[HSE06+D3] Ga4SnSb2Se (I-42m, No. 121): formation energy = -0.21 eV/atom
[r²SCAN] TiNb4Mo3 (Pmmm, No. 47): resistivity at 300 K of a square wire 8 nm wide in r2SCAN, with any correction for spin-orbit coupling = 21.1 μΩ cm, Drude lifetime of the electrons at 300 K in r2SCAN, with any correction for spin-orbit coupling = 7.2 fs, phonon-limited resistivity at 77 K by Ziman's formula in r2SCAN, with any correction for spin-orbit coupling = 2.64 μΩ cm, plasma energy in r2SCAN, with any correction for spin-orbit coupling = 5.99 eV, rise of the phonon-limited resistivity with temperature at 300 K in r2SCAN, with any correction for spin-orbit coupling = 0.368 % per K, ratio of the highest to the lowest resistivity by direction = 1.90